According to r²SCAN, PtLi₄ [Im-3m] has a mass per unit volume of 3.853 g/cm³, a mean distance to the closest neighbouring atom of 2.498 Å, a cell parameter a of 5.770 Å and an avg. NN distance at the Li site (2 neighbors) of 2.498 Å.

At the PBEsol level, Fe₃Co₂Ni₂ [Cm] (+1.5% biaxial strain in the (010) plane) shows a calculated electronic band gap of 0.00 eV.

According to r²SCAN, Hf₂TiN₃ [C2/c] (remark: doubtful: it includes the strain energy of another functional's geometry) has a ΔHf of -1.98 eV atom⁻¹.

At the PBE level, iron diantimonide [Fmmm] (remark: not the ground state) shows a net spin moment of 0.00 μB/atom.

According to HSE06@PBE, berlinite AlPO4 [P3121] (-2% biaxial strain in the (0001) plane) has a calculated direct gap Eg,dir of 7.539 eV.

According to r²SCAN, Cu₂SnMoSe₆ [R3] (remark: doubtful: it includes the strain energy of another functional's geometry) has a ΔHf of -0.26 eV atom⁻¹.

According to PBEsol, WNi₂Al [Fm-3m] (at 4 GPa) has a DOS near EF (about ±0.2 eV) of 0.637 states/eV per atom.

At the r²SCAN level, SnSi2Ge3 [Cc] (+1.5% biaxial strain in the (001) plane) shows an atomic volume of 24.0 Å^3/atom.

According to HSE06@PBE, a sheet of GaS (+1.5% biaxial strain in its plane) has an ionization potential (IP) of 6.66 eV.

At the MACE-MPA-0 (machine-learned potential) level, CaSrO₄ [I422] shows an elastic stiffness coefficient c44 of 16.20 GPa and a Poisson's ratio from the Hill-averaged bulk and shear moduli of 0.349.

At the PBEsol level, PtPdSi [F-43m] (-1.5% biaxial strain in the (001) plane) shows a calculated electronic band gap of 0.00 eV.

According to MACE-MPA-0 (machine-learned potential), Lu2CdS4 [Fd-3m] (+1.6% biaxial strain in the (001) plane) has a strain energy Es of 2.857 meV atom⁻¹ and an avg. in-plane stress (+ = tension) of 1.165 GPa.